Crystal, Symmetry, System, Method, Remark, γ_surf [J/m2]
IrRhAl₂, Fm3̄m, "(110) slab, 10.5 Å thick film", sX-LDA, doubtful: it includes the strain energy of another functional's geometry, 2.1
KBH₄ (potassium borohydride), P4₂/nmc, "(001) slab, 13.0 Å thick film", r2SCAN, -, 0.1
CaO4, P2/m, "(110) surface, 9.1 Å film", vdW-DF3-opt2, doubtful: it includes the strain energy of another functional's geometry, 0.5
CaZnAs, C2/m, "(110) slab, 11.6 Å thick film", PBEsol+D3(BJ), doubtful: it includes the strain energy of another functional's geometry, 1.4
Co₂C (dicobalt carbide), Pnnm, "(001) slab, 5.7 Å thick film", PET-OMat-S (machine-learned potential), -, 2.5
LaGa₆, P4/nbm, "(101) slab, 7.1 Å thick film", HSE06, doubtful: it includes the strain energy of another functional's geometry, 1.0
SrGeF₆ (strontium hexafluorogermanate), R3̄m, "(112̄0) slab, 3.6 Å thick film", PBEsol, -, 0.2
TaW₅Mo₆, Immm, "(001) slab, 13.4 Å thick film", EAM (force field), -, 2.4
Mg4ScRh5, P4/mmm, "(110) surface, 4.4 Å film", r2SCAN+SOC, doubtful: it includes the strain energy of another functional's geometry, 1.7
Rb₂CdZn₂S₄, C2/m, "(010) slab, 5.8 Å thick film", PBEsol, -, 0.6
WPt₂Ni, I4/mmm, "(100) slab, 3.8 Å thick film", MACE-MPA-0 (machine-learned potential), -, 2.1
Ta₃Mo₅, I4mm, "(100) slab, 6.7 Å thick film", r2SCAN, -, 3.1
Ag2GaBO4, I-4, "(100) surface, 4.8 Å film", MACE-MPA-0 (machine-learned potential), -, 0.4
YNiZn3, P21/m, "(010) surface, 8.0 Å film", r2SCAN+rVV10, -, 1.5
HfZrN2O, I4mm, "(100) surface, 6.0 Å film", TM, doubtful: it includes the strain energy of another functional's geometry, 1.3
MgHf₂Ir₃, P4/mmm, "(101) slab, 9.0 Å thick film", LDA, doubtful: it includes the strain energy of another functional's geometry, 2.6
Mg₃PtAu₂, P4/mmm, "(101) slab, 12.1 Å thick film", r2SCAN, -, 1.3
TaIrSi, Pnma, "(001) slab, 3.6 Å thick film", HSE06, doubtful: it includes the strain energy of another functional's geometry, 2.9
ordered Cd₀.₅Hg₀.₅S, Pmc2₁, "(010) slab, 7.2 Å thick film", HSE06, -, 0.2
Pb2STe, R3m, "(11-20) surface, 10.6 Å film", r2SCAN, -, 0.3
CoAsO₄, Imma, "(110) slab, 10.0 Å thick film", PET-OMat-S (machine-learned potential), -, 0.7
Sr₂ScSbO₆, P2₁/c, "(010) slab, 11.4 Å thick film", r2SCAN+rVV10, -, 1.7
ordered Hg₀.₇₅Zn₀.₂₅Te, R3m, "(112̄0) slab, 9.1 Å thick film", PET-OMAD-S+D3(BJ) (machine-learned potential), -, 0.4
Hf₂TaNbGe₂, Immm, "(100) slab, 5.7 Å thick film", r2SCAN+SOC, doubtful: it includes the strain energy of another functional's geometry, 2.4